Formula	Space group	System	Functional	Remark	Result
MgYSn2	No. 139	neutral Sn interstitial (Sn_i), 36-atom supercell, referenced to the pure elements	DFT (PBEsol)	doubtful	formation energy 1.78 eV
B5N4As	Imm2	Zn substituting for B (next to 3 N), 1 in 25	DFT (PBEsol)	-	density of states within about 0.4 eV of the Fermi energy 0.037 states/eV per atom